Relaxed structures from a DFT study of interstitial Ag at the perfect screw dislocation in Si (Fd-3m)

They can include metastable forms and reference structures, such as a clean host or a free molecule. Learned potentials proposed many of the starting structures, and made any amorphous part.

The defect in the dipole's cell (AgSi576, charge +1), relaxed in r2SCAN:
577
Lattice="20.3435 -18.8596 1.9249 19.8426 18.8596 -1.9245 0 0 15.3992" pbc="T T T"
Si 28.881 9.826 -0.955
Si 13.284 8.963 -0.689
Si 26.649 9.079 -0.731
Si 13.279 6.608 -0.625
Si 15.504 9.768 -0.551
Si 24.409 13.011 -0.573
Si 17.761 5.875 -0.459
Si 24.428 5.927 -0.53
Si 19.971 9.039 -0.491
Si 22.191 9.846 -0.533
Si 15.505 12.125 -0.519
Si 22.187 12.204 -0.483
Si 19.978 6.683 -0.448
Si 17.722 12.93 -0.443
Si 17.79 3.522 -0.32
Si 17.703 15.284 -0.313
Si 19.913 16.102 -0.291
Si 13.57 -0.45 0.048
Si 15.734 0.365 -0.029
Si 39.067 0.382 0.007
Si 19.854 18.454 -0.046
Si 5.597 0.443 0.08
Si 28.782 0.526 0.291
Si 24.644 -3.505 0.396
Si 13.504 -2.809 0.359
Si 5.488 2.787 0.357
Si 34.574 3.426 0.359
Si 26.865 -2.699 0.539
Si 32.317 2.494 0.477
Si 11.318 -3.696 0.643
Si 7.719 3.509 0.607
Si 11.304 -6.014 0.716
Si 7.712 5.884 0.703
Si 29.143 -6.674 0.839
Ag 32.276 4.97 0.838
Si 29.974 6.703 0.877
Si 30.017 9.057 0.925
Si 9.052 -6.676 1.044
Si 9.926 6.651 1.05
Si 9.926 9.015 0.971
Si 31.359 -5.908 1.186
Si 27.739 3.684 1.242
Si 27.737 6.002 1.177
Si 12.161 9.757 1.192
Si 25.54 9.853 1.243
Si 31.351 -3.534 1.283
Si 12.204 2.679 1.349
Si 14.408 5.844 1.347
Si 25.542 12.218 1.303
Si 6.762 -2.661 1.379
Si 16.631 6.643 1.44
Si 23.317 6.709 1.407
Si 16.625 8.999 1.391
Si 23.314 9.066 1.375
Si 18.845 9.804 1.433
Si 14.382 12.901 1.396
Si 4.544 -3.485 1.501
Si 33.588 -2.825 1.535
Si 25.555 2.79 1.528
Si 14.424 3.486 1.492
Si 21.1 5.903 1.484
Si 18.838 12.159 1.476
Si 21.055 12.967 1.466
Si 10.285 -0.547 1.602
Si 18.913 2.735 1.639
Si 21.124 3.547 1.616
Si 21.029 15.321 1.605
Si 33.486 -0.484 1.822
Si 25.497 0.432 1.839
Si 23.332 -0.382 1.917
Si 35.706 0.349 1.906
Si 2.2 0.416 1.906
Si 12.405 0.355 1.883
Si 18.988 0.385 1.904
Si 16.781 -0.43 1.954
Si 6.676 -0.337 2.027
Si 19.166 -16.126 2.177
Si 21.375 -15.307 2.2
Si 21.279 -3.537 2.208
Si 16.833 -2.782 2.185
Si 21.355 -12.952 2.331
Si 19.094 -6.691 2.337
Si 21.312 -5.89 2.348
Si 14.62 -3.585 2.289
Si 23.489 -2.723 2.255
Si 35.667 2.693 2.267
Si 4.364 3.576 2.284
Si 14.771 -12.993 2.421
Si 16.974 -12.189 2.374
Si 23.572 -12.147 2.407
Si 16.887 -9.837 2.423
Si 23.568 -9.789 2.44
Si 19.111 -9.046 2.38
Si 14.634 -5.939 2.419
Si 25.791 -6.628 2.514
Si 10.153 -2.77 2.511
Si 12.411 -9.077 2.615
Si 25.787 -8.983 2.577
Si 12.416 -6.73 2.628
Si 28.039 -3.498 2.584
Si 31.094 3.458 2.645
Si 28.028 -5.866 2.703
Si 8.814 2.869 2.654
Si 28.794 0.549 2.812
Si 31.07 5.924 2.832
Si 8.71 0.563 2.931
Si 28.883 9.841 2.908
Si 7.931 -5.861 3.037
Si 11.059 5.849 3.043
Si 32.509 -6.753 3.109
Si 28.85 2.855 3.1
Si 26.655 9.079 3.149
Si 7.945 -3.493 3.155
Si 30.247 -2.775 3.227
Si 11.062 3.483 3.183
Si 13.283 6.633 3.231
Si 26.648 6.722 3.167
Si 13.277 8.995 3.167
Si 24.429 5.931 3.331
Si 15.505 9.775 3.3
Si 22.189 9.838 3.315
Si 15.499 12.13 3.332
Si 24.407 13.001 3.266
Si 17.755 5.867 3.388
Si 19.974 6.676 3.398
Si 19.969 9.032 3.356
Si 22.186 12.195 3.364
Si 17.717 12.937 3.408
Si 34.717 -3.605 3.453
Si 3.395 -2.718 3.483
Si 15.563 2.698 3.474
Si 17.779 3.511 3.525
Si 24.451 3.577 3.456
Si 17.696 15.293 3.54
Si 36.927 -2.792 3.551
Si 22.241 2.767 3.563
Si 19.907 16.106 3.564
Si 26.76 -0.348 3.713
Si 3.243 -0.378 3.821
Si 36.879 -0.439 3.783
Si 15.606 0.356 3.829
Si 22.29 0.417 3.831
Si 39.085 0.381 3.833
Si 19.835 18.455 3.829
Si 13.38 -0.457 3.93
Si 20.101 -0.401 3.858
Si 32.497 0.344 3.86
Si 5.407 0.438 3.898
Si 22.499 -16.094 4.099
Si 18.041 -15.351 4.137
Si 17.953 -3.565 4.126
Si 20.164 -2.752 4.104
Si 30.376 -0.552 4.14
Si 24.634 -3.489 4.243
Si 13.49 -2.801 4.208
Si 5.475 2.796 4.209
Si 34.522 3.484 4.245
Si 18.032 -12.995 4.294
Si 24.691 -12.931 4.334
Si 20.246 -12.178 4.271
Si 20.226 -9.82 4.309
Si 15.759 -6.716 4.333
Si 22.439 -6.657 4.299
Si 17.978 -5.919 4.257
Si 15.766 -9.072 4.367
Si 22.448 -9.016 4.35
Si 24.662 -5.851 4.395
Si 26.853 -2.672 4.362
Si 32.31 2.665 4.418
Si 13.549 -12.191 4.489
Si 26.913 -12.15 4.506
Si 13.537 -9.847 4.499
Si 26.912 -9.795 4.519
Si 11.258 -3.521 4.458
Si 7.66 3.686 4.494
Si 11.264 -5.895 4.556
Si 7.672 6.005 4.568
Si 29.147 -6.687 4.693
Si 29.141 -9.045 4.766
Si 29.96 6.704 4.798
Si 9.93 9.024 4.822
Si 30.008 9.058 4.786
Si 9.047 -6.656 4.905
Si 9.924 6.666 4.895
Si 31.4 -6.026 5.019
Si 31.412 -3.707 5.093
Si 27.763 5.886 5.059
Si 12.159 9.774 5.069
Si 25.525 9.877 5.093
Si 6.772 -2.693 5.199
Si 12.214 2.649 5.227
Si 27.789 3.511 5.152
Si 14.409 5.831 5.194
Si 16.627 8.995 5.238
Si 23.308 9.068 5.226
Si 25.528 12.23 5.157
Si 4.551 -3.502 5.338
Si 14.434 3.469 5.346
Si 21.091 5.906 5.333
Si 16.631 6.637 5.29
Si 23.308 6.711 5.26
Si 18.848 9.803 5.281
Si 18.844 12.16 5.321
Si 14.383 12.906 5.252
Si 21.063 12.971 5.312
Si 33.598 -2.822 5.378
Si 25.562 2.784 5.388
Si 21.041 15.327 5.449
Si 8.691 0.533 5.451
Si 18.905 2.736 5.484
Si 21.115 3.552 5.464
Si 33.667 -0.464 5.69
Si 6.573 -0.37 5.731
Si 18.968 0.385 5.73
Si 25.685 0.439 5.66
Si 16.778 -0.433 5.757
Si 23.46 -0.375 5.76
Si 2.198 0.414 5.805
Si 35.83 0.356 5.764
Si 12.302 0.325 5.877
Si 19.172 -16.129 6.025
Si 21.383 -15.315 6.046
Si 16.826 -2.782 6.026
Si 14.615 -3.589 6.135
Si 21.289 -3.53 6.063
Si 23.505 -2.717 6.114
Si 35.68 2.697 6.101
Si 4.361 3.575 6.139
Si 21.365 -12.959 6.184
Si 16.892 -12.208 6.229
Si 19.104 -9.048 6.233
Si 19.095 -6.692 6.192
Si 21.315 -5.886 6.201
Si 14.674 -13.022 6.341
Si 23.581 -12.153 6.258
Si 16.881 -9.851 6.278
Si 23.569 -9.798 6.289
Si 14.633 -5.943 6.262
Si 25.795 -9.015 6.421
Si 12.407 -6.719 6.435
Si 25.787 -6.654 6.357
Si 28.008 -3.504 6.406
Si 8.824 2.755 6.36
Si 31.118 3.478 6.447
Si 12.405 -9.074 6.454
Si 28.011 -5.87 6.545
Si 10.163 -2.88 6.505
Si 31.142 5.847 6.588
Si 30.358 -0.583 6.66
Si 10.267 -0.574 6.781
Si 28.877 9.837 6.763
Si 7.913 -5.855 6.898
Si 30.256 -2.89 6.932
Si 11.043 5.845 6.885
Si 32.503 -6.731 7.006
Si 7.915 -3.491 7.034
Si 11.031 3.478 7.004
Si 26.629 6.734 6.98
Si 13.284 8.963 7.01
Si 26.647 9.082 6.974
Si 28.91 2.752 7.084
Si 13.28 6.608 7.074
Si 15.505 9.767 7.147
Si 24.409 13.012 7.128
Si 17.761 5.875 7.24
Si 24.421 5.927 7.178
Si 19.971 9.039 7.209
Si 22.191 9.846 7.167
Si 15.506 12.123 7.178
Si 22.187 12.204 7.217
Si 34.712 -3.601 7.302
Si 3.415 -2.72 7.324
Si 15.58 2.706 7.333
Si 24.439 3.572 7.306
Si 19.977 6.683 7.252
Si 17.723 12.929 7.254
Si 36.92 -2.788 7.41
Si 22.23 2.765 7.406
Si 17.79 3.522 7.38
Si 17.705 15.283 7.383
Si 19.914 16.102 7.407
Si 32.394 0.316 7.559
Si 22.285 0.413 7.635
Si 3.374 -0.377 7.678
Si 13.57 -0.45 7.748
Si 20.079 -0.403 7.685
Si 26.661 -0.375 7.707
Si 36.877 -0.438 7.677
Si 15.735 0.365 7.671
Si 39.065 0.384 7.706
Si 19.856 18.454 7.651
Si 5.598 0.443 7.779
Si 20.154 -2.753 7.95
Si 22.494 -16.093 7.96
Si 18.046 -15.34 7.98
Si 17.942 -3.563 7.972
Si 28.781 0.527 7.987
Si 18.022 -12.986 8.125
Si 20.238 -12.178 8.112
Si 22.439 -6.663 8.148
Si 17.967 -5.919 8.106
Si 24.643 -3.506 8.096
Si 13.504 -2.808 8.059
Si 5.49 2.786 8.056
Si 34.526 3.469 8.081
Si 24.695 -12.93 8.195
Si 20.227 -9.822 8.156
Si 15.754 -9.077 8.216
Si 22.447 -9.019 8.198
Si 15.747 -6.72 8.184
Si 24.661 -5.864 8.241
Si 26.864 -2.699 8.238
Si 32.31 2.641 8.212
Si 13.526 -12.224 8.293
Si 11.318 -3.695 8.345
Si 7.721 3.509 8.306
Si 26.909 -12.129 8.404
Si 13.526 -9.86 8.351
Si 26.91 -9.779 8.396
Si 11.304 -6.013 8.422
Si 7.714 5.883 8.402
Si 29.145 -6.673 8.538
Si 29.145 -9.037 8.617
Si 30.006 6.677 8.559
Si 30.021 9.037 8.626
Si 9.928 6.651 8.749
Si 9.926 9.014 8.67
Si 9.049 -6.667 8.752
Si 31.36 -5.907 8.884
Si 27.756 6.003 8.878
Si 12.162 9.756 8.891
Si 25.538 9.856 8.946
Si 31.353 -3.533 8.977
Si 12.204 2.679 9.049
Si 27.745 3.684 8.95
Si 14.408 5.845 9.046
Si 25.541 12.22 9.004
Si 6.762 -2.66 9.078
Si 16.63 6.644 9.14
Si 23.311 6.71 9.111
Si 16.625 8.999 9.09
Si 23.312 9.067 9.076
Si 18.845 9.805 9.133
Si 14.382 12.901 9.09
Si 4.544 -3.485 9.201
Si 33.585 -2.813 9.226
Si 25.56 2.792 9.232
Si 14.424 3.487 9.192
Si 21.095 5.903 9.185
Si 18.838 12.16 9.175
Si 21.055 12.968 9.165
Si 10.285 -0.545 9.302
Si 18.912 2.735 9.34
Si 21.122 3.547 9.318
Si 21.029 15.321 9.304
Si 33.479 -0.469 9.5
Si 25.496 0.433 9.541
Si 23.332 -0.383 9.617
Si 2.201 0.416 9.604
Si 12.405 0.356 9.582
Si 18.987 0.385 9.604
Si 35.702 0.353 9.603
Si 16.781 -0.43 9.654
Si 6.676 -0.336 9.726
Si 19.163 -16.124 9.875
Si 21.373 -15.306 9.898
Si 21.278 -3.54 9.908
Si 16.832 -2.783 9.885
Si 35.665 2.698 9.949
Si 21.354 -12.951 10.03
Si 19.09 -6.699 10.037
Si 21.308 -5.893 10.048
Si 14.62 -3.586 9.989
Si 23.488 -2.725 9.955
Si 4.366 3.576 9.981
Si 16.887 -12.218 10.071
Si 23.571 -12.147 10.106
Si 16.879 -9.86 10.122
Si 23.568 -9.79 10.139
Si 19.1 -9.055 10.08
Si 14.632 -5.94 10.119
Si 14.664 -13.027 10.16
Si 25.79 -6.629 10.213
Si 10.153 -2.767 10.212
Si 31.149 3.476 10.25
Si 12.412 -9.084 10.322
Si 25.787 -8.984 10.277
Si 12.417 -6.736 10.33
Si 28.038 -3.5 10.282
Si 28.028 -5.867 10.401
Si 8.814 2.87 10.354
Si 31.157 5.842 10.389
Si 28.798 0.556 10.506
Si 8.71 0.564 10.63
Si 28.885 9.841 10.599
Si 7.928 -5.854 10.741
Si 11.059 5.849 10.743
Si 32.509 -6.753 10.807
Si 28.903 2.861 10.785
Si 26.657 9.077 10.847
Si 7.944 -3.487 10.857
Si 30.247 -2.782 10.922
Si 11.062 3.483 10.882
Si 13.283 6.634 10.931
Si 26.648 6.719 10.857
Si 13.277 8.996 10.867
Si 24.427 5.931 11.029
Si 15.504 9.777 10.999
Si 22.187 9.84 11.015
Si 15.499 12.132 11.03
Si 24.405 13.002 10.967
Si 34.718 -3.606 11.139
Si 17.753 5.868 11.088
Si 19.971 6.677 11.099
Si 19.967 9.033 11.056
Si 22.184 12.197 11.064
Si 17.716 12.937 11.108
Si 36.928 -2.794 11.247
Si 3.395 -2.717 11.182
Si 15.562 2.698 11.174
Si 17.777 3.512 11.226
Si 24.45 3.577 11.155
Si 17.696 15.293 11.239
Si 22.241 2.766 11.263
Si 19.906 16.105 11.263
Si 26.765 -0.345 11.412
Si 3.243 -0.378 11.52
Si 36.884 -0.442 11.471
Si 32.499 0.338 11.545
Si 15.605 0.357 11.529
Si 22.289 0.416 11.531
Si 39.088 0.38 11.529
Si 19.835 18.455 11.527
Si 13.38 -0.457 11.63
Si 20.1 -0.403 11.558
Si 5.407 0.438 11.598
Si 22.501 -16.094 11.796
Si 18.038 -15.346 11.833
Si 17.952 -3.568 11.825
Si 20.163 -2.754 11.804
Si 30.377 -0.56 11.826
Si 24.635 -3.489 11.941
Si 13.49 -2.801 11.907
Si 5.475 2.796 11.908
Si 34.528 3.483 11.931
Si 18.017 -12.989 11.97
Si 24.693 -12.931 12.032
Si 20.236 -12.178 11.963
Si 20.225 -9.821 12.006
Si 22.447 -9.016 12.049
Si 15.757 -6.723 12.031
Si 22.439 -6.658 11.997
Si 17.975 -5.922 11.956
Si 13.541 -12.237 12.124
Si 15.76 -9.079 12.061
Si 24.662 -5.851 12.093
Si 26.854 -2.67 12.059
Si 32.313 2.664 12.063
Si 26.914 -12.15 12.204
Si 13.542 -9.884 12.197
Si 26.912 -9.796 12.218
Si 11.258 -3.52 12.157
Si 7.659 3.686 12.193
Si 11.264 -5.894 12.253
Si 7.671 6.005 12.268
Si 29.974 6.68 12.333
Si 29.147 -6.689 12.392
Si 29.141 -9.047 12.465
Si 9.93 9.024 12.522
Si 30.015 9.039 12.464
Si 9.047 -6.657 12.603
Si 9.923 6.666 12.595
Si 31.4 -6.03 12.718
Si 27.782 5.88 12.736
Si 31.41 -3.712 12.789
Si 27.807 3.505 12.83
Si 12.159 9.774 12.769
Si 25.525 9.877 12.789
Si 6.77 -2.691 12.9
Si 12.213 2.649 12.927
Si 14.408 5.831 12.894
Si 16.625 8.997 12.938
Si 23.308 9.068 12.925
Si 25.528 12.23 12.856
Si 4.55 -3.501 13.039
Si 14.432 3.469 13.046
Si 21.091 5.906 13.032
Si 16.629 6.639 12.991
Si 23.307 6.711 12.958
Si 18.847 9.804 12.981
Si 18.842 12.161 13.021
Si 14.384 12.905 12.953
Si 21.061 12.971 13.013
Si 33.602 -2.84 13.069
Si 25.574 2.784 13.081
Si 21.04 15.328 13.15
Si 8.691 0.534 13.151
Si 18.904 2.736 13.184
Si 21.114 3.552 13.162
Si 33.681 -0.486 13.359
Si 6.572 -0.368 13.432
Si 18.967 0.385 13.429
Si 25.687 0.44 13.358
Si 16.777 -0.433 13.457
Si 23.461 -0.375 13.459
Si 35.84 0.343 13.456
Si 2.198 0.414 13.504
Si 12.301 0.325 13.576
Si 19.178 -16.129 13.715
Si 21.386 -15.315 13.742
Si 16.825 -2.783 13.725
Si 14.615 -3.591 13.834
Si 21.289 -3.529 13.762
Si 23.506 -2.716 13.813
Si 35.702 2.684 13.766
Si 4.361 3.574 13.839
Si 21.364 -12.959 13.873
Si 16.896 -12.207 13.916
Si 19.105 -9.047 13.931
Si 19.095 -6.691 13.89
Si 21.315 -5.885 13.9
Si 14.679 -13.02 13.996
Si 23.581 -12.154 13.954
Si 16.884 -9.85 13.971
Si 23.568 -9.798 13.987
Si 14.632 -5.945 13.959
Si 12.407 -9.081 14.137
Si 25.794 -9.017 14.12
Si 12.407 -6.724 14.13
Si 25.785 -6.656 14.056
Si 28.002 -3.511 14.104
Si 8.823 2.756 14.06
Si 31.116 3.442 14.1
Si 28.009 -5.875 14.244
Si 10.162 -2.879 14.204
Si 31.1 5.876 14.173
Si 30.335 -0.603 14.342
Si 10.267 -0.574 14.48
Si 7.913 -5.856 14.595
Si 30.251 -2.906 14.631
Si 11.042 5.845 14.585
Si 32.503 -6.731 14.706
Si 7.915 -3.491 14.734
Si 11.03 3.478 14.704
Si 26.64 6.731 14.66
Si 28.906 2.748 14.78
Si 34.713 -3.602 15.002
Si 3.414 -2.719 15.025
Si 15.58 2.706 15.032
Si 24.443 3.572 14.997
Si 36.921 -2.791 15.111
Si 22.232 2.766 15.102
Si 32.398 0.198 15.242
Si 22.286 0.413 15.333
Si 3.373 -0.376 15.378
Si 20.079 -0.403 15.383
Si 26.662 -0.376 15.404
Si 36.879 -0.441 15.377
Si 20.155 -2.752 15.649
Si 22.493 -16.093 15.659
Si 18.061 -15.343 15.675
Si 17.943 -3.561 15.671
Si 18.038 -12.988 15.804
Si 20.251 -12.175 15.806
Si 22.44 -6.661 15.847
Si 17.97 -5.917 15.804
Si 24.693 -12.93 15.893
Si 13.552 -12.206 15.947
Si 20.229 -9.82 15.852
Si 15.759 -9.074 15.909
Si 22.449 -9.017 15.897
Si 15.749 -6.717 15.882
Si 24.662 -5.863 15.941
Si 13.528 -9.845 16.043
Si 26.907 -12.129 16.104
Si 26.909 -9.779 16.096
Si 29.145 -9.037 16.317
